First-principles data

Crystal; System; Functional; Remark; Result
amorphous InGaZnO4 with a low mass density of 4.75 g cm⁻³; In atom (bonded to 5 O at 2.07 to 2.23 Å), defect-free, melt-quenched sample 2; LAK on r2SCAN geometries; "such values missed their lab check, which had only other elements; a learned potential made the glass; the sign means little, as η is near 1"; ¹¹⁵In NMR quadrupolar coupling parameter C_Q 192 MHz
amorphous phase of In-Ga-Zn-O with 2:1:1 cation stoichiometry; In atom (bonded to 5 O at 2.02 to 2.22 Å), defect-free, melt-quenched sample 4; r2SCAN; "such values missed their lab check, which had only other elements; a learned potential made the glass; the sign means little, as η is near 1"; "¹¹⁵In NMR quadrupolar coupling parameter C_Q 186 MHz; asymmetry η_Q of the quadrupole coupling tensor 0.94"
amorphous phase of In-Ga-Zn-O with 10:1:1 cation stoichiometry; In atom (bonded to 5 O at 2.07 to 2.28 Å), defect-free, melt-quenched sample 2; HSE06 on r2SCAN geometries; "such values missed their lab check, which had only other elements; a learned potential made the glass"; ¹¹⁵In NMR quadrupolar coupling parameter C_Q 139 MHz
amorphous phase of In-Ga-Zn-O with 1:1:2 cation stoichiometry; "In atom (bonded to 6 O; 2.91 Å from the defect) at interstitial H (charge +1; as a hydroxyl; nearest metals Ga at 2.4 Å, Zn at 2.5 Å, Zn at 2.6 Å, Zn at 2.8 Å and Ga at 2.9 Å)"; HSE06 on r2SCAN geometries; "such values missed their lab check, which had only other elements; a learned potential made the glass"; ¹¹⁵In NMR quadrupolar coupling parameter C_Q -223 MHz
amorphous In-Ga-Zn oxide (In:Ga:Zn = 3:1:2); "In atom (bonded to 5 O and 1 H; to 6 O without the defect; 2.10 Å from the defect) at an O vacancy holding two H (charge 0; as two H on metals; the missing O was bonded to 2 In and 1 Ga; nearest metals In at 1.8 Å, Ga at 2.1 Å, In at 2.4 Å, Ga at 3.1 Å and Zn at 3.4 Å)"; r2SCAN; "such values missed their lab check, which had only other elements; a learned potential made the glass; includes a lasting rearrangement of the glass"; "¹¹⁵In NMR quadrupolar coupling parameter C_Q -185 MHz; asymmetry η_Q of the quadrupole coupling tensor 0.79"
amorphous In2O3; In atom (bonded to 6 O at 2.05 to 2.34 Å), defect-free, quenched sample 3; HSE06 on r2SCAN geometries; "such values missed their lab check, which had only other elements; a learned potential made the glass"; ¹¹⁵In NMR quadrupolar coupling parameter C_Q 230 MHz
amorphous In-Zn oxide (In:Zn = 1:1); In atom (bonded to 6 O at 2.06 to 2.34 Å), defect-free, quenched sample 3; r2SCAN with semicore states; "such values missed their lab check, which had only other elements; a learned potential made the glass"; ¹¹⁵In NMR quadrupolar coupling parameter C_Q -271 MHz
amorphous In-Zn oxide (In:Zn = 5:1); "In atom (bonded to 5 O; 2.99 Å from the defect) at interstitial H (charge +1; as a hydroxyl; nearest metals In at 2.6 Å, In at 2.7 Å, In at 2.9 Å, In at 3.0 Å and In at 3.2 Å)"; LAK on r2SCAN geometries; "such values missed their lab check, which had only other elements; a learned potential made the glass"; ¹¹⁵In NMR quadrupolar coupling parameter C_Q 296 MHz